Simulation summary

ordered Hg₀.₂₅Zn₀.₇₅S₀.₅Se₀.₅ (space group Pmm2)
functional: PET-MAD-S 1.6+D3(BJ) (machine-learned potential)
modulus of rigidity (Hill average): 23.06 GPa
E_Hill: 61.95 GPa
Hill-averaged Poisson ratio: 0.343
polycrystalline longitudinal sound velocity: 4.094 km s⁻¹
polycrystalline transverse sound velocity: 2.001 km s⁻¹
Θ_D (elastic): 237.7 K

FeNi3B4 (space group Pm)
functional: MACE-MPA-0 (machine-learned potential)
modulus of rigidity (Hill average): 112.8 GPa
E_Hill: 293.5 GPa

Pd4GeSi (space group C2/m)
functional: MACE-MPA-0 (machine-learned potential)
modulus of rigidity (Hill average): 38.03 GPa
E_Hill: 104.6 GPa
Hill-averaged Poisson ratio: 0.375
polycrystalline longitudinal sound velocity: 4.451 km s⁻¹
polycrystalline transverse sound velocity: 1.989 km s⁻¹
Θ_D (elastic): 270.0 K

ordered GaSe₀.₇₅S₀.₂₅ (space group P3m1)
functional: PET-OMAD-S+D3(BJ) (machine-learned potential)
modulus of rigidity (Hill average): 24.22 GPa
E_Hill: 60.00 GPa
stiffness matrix element C11: 103.4 GPa
stiffness matrix element C12: 30.33 GPa
stiffness matrix element C13: 13.48 GPa
stiffness matrix element C33: 50.09 GPa

defect chalcopyrite HgGa2Se4 (space group I-4)
functional: GGA-PBE
modulus of rigidity (Hill average): 18.33 GPa
E_Hill: 45.97 GPa
stiffness matrix element C11: 46.16 GPa
stiffness matrix element C12: 20.05 GPa
stiffness matrix element C13: 25.28 GPa

BSnTi₂ (space group P6₃/mmc)
functional: PET-OMat-S (machine-learned potential)
modulus of rigidity (Hill average): 76.76 GPa
E_Hill: 188.5 GPa
stiffness matrix element C11: 214.4 GPa
stiffness matrix element C12: 81.82 GPa
stiffness matrix element C13: 53.82 GPa
stiffness matrix element C33: 231.7 GPa

Sr2TiSnO6 (space group Fm-3m)
functional: rigid-ion Morse (force field)
modulus of rigidity (Hill average): 93.04 GPa
E_Hill: 234.3 GPa
stiffness matrix element C11: 265.0 GPa
stiffness matrix element C12: 110.4 GPa
stiffness matrix element C44: 105.3 GPa
Hill-averaged Poisson ratio: 0.259

SiGe (space group P63mc), on the lattice of SiSn
functional: GFN1-xTB (tight binding)
modulus of rigidity (Hill average): 26.33 GPa
E_Hill: 69.13 GPa
stiffness matrix element C11: 98.34 GPa
stiffness matrix element C12: 42.50 GPa
stiffness matrix element C13: 43.24 GPa
stiffness matrix element C33: 99.27 GPa

CaO₂Pb (space group Pmma)
functional: MACE-MPA-0 (machine-learned potential)
modulus of rigidity (Hill average): 23.92 GPa
E_Hill: 61.41 GPa
Hill-averaged Poisson ratio: 0.283
polycrystalline longitudinal sound velocity: 3.419 km s⁻¹
polycrystalline transverse sound velocity: 1.880 km s⁻¹
Θ_D (elastic): 242.0 K

ordered Hg₀.₂₅Mg₀.₇₅S₀.₅Se₀.₅ (space group P3m1)
functional: r²SCAN+D3(BJ)
modulus of rigidity (Hill average): 16.88 GPa
E_Hill: 46.00 GPa
stiffness matrix element C11: 80.69 GPa
stiffness matrix element C12: 48.31 GPa
stiffness matrix element C13: 39.48 GPa

ordered Cd₀.₅Hg₀.₅S₀.₅Se₀.₅ (space group P3m1)
functional: MACE-MPA-0 (machine-learned potential)
modulus of rigidity (Hill average): 13.74 GPa
E_Hill: 37.29 GPa
stiffness matrix element C11: 60.85 GPa
stiffness matrix element C12: 35.41 GPa
stiffness matrix element C13: 29.98 GPa
stiffness matrix element C33: 79.32 GPa

ordered Ba₀.₅Sr₀.₅HfO₃ (space group P4/mmm), at 3 GPa
functional: GGA-PBE
modulus of rigidity (Hill average): 104.4 GPa
E_Hill: 261.1 GPa
stiffness matrix element C11: 351.9 GPa
stiffness matrix element C12: 86.31 GPa
stiffness matrix element C13: 84.09 GPa

HfZrTiN3 (space group P3m1)
functional: PET-MAD-S 1.6 (machine-learned potential)
modulus of rigidity (Hill average): 140.6 GPa
E_Hill: 348.2 GPa
stiffness matrix element C11: 391.8 GPa
stiffness matrix element C12: 112.5 GPa
stiffness matrix element C13: 154.7 GPa
stiffness matrix element C33: 372.3 GPa

AlFe₃O₆ (space group R3)
functional: SevenNet-0 (machine-learned potential)
modulus of rigidity (Hill average): 78.02 GPa
E_Hill: 202.0 GPa
stiffness matrix element C11: 284.2 GPa
stiffness matrix element C12: 126.1 GPa
stiffness matrix element C13: 99.89 GPa
stiffness matrix element C33: 261.5 GPa

AlMo₄Se₈ (space group F4̄3m)
functional: MACE-MPA-0 (machine-learned potential)
modulus of rigidity (Hill average): 36.42 GPa
E_Hill: 95.27 GPa
stiffness matrix element C11: 125.8 GPa
stiffness matrix element C12: 61.03 GPa
stiffness matrix element C44: 39.39 GPa
Hill-averaged Poisson ratio: 0.308

Sn2GeSiO8 (space group P2/m)
functional: MACE-MPA-0 (machine-learned potential)
modulus of rigidity (Hill average): 113.2 GPa
E_Hill: 286.5 GPa